Formula & Symmetry & Theory & Average volume per atom [Å3/atom] \\
\hline
tetragonal CuLu$_{2}$O$_{4}$ & No. 139 & r2SCAN+U & 12 \\